Calculated properties

rev-vdW-DF2 gives an ordered monolayer of the thiol C6HF5S (R-SH → RS* + H*, R = pentafluorophenyl, H* on a surface anion) on adsorbate-free wurtzite-structure ZnO(10-10) (3.98 molecules per nm², 2 per cell) (remark: this kind of calculation missed its lab check; such tilts were far too large) an average chain tilt angle with respect to the surface normal of 27.5 degrees.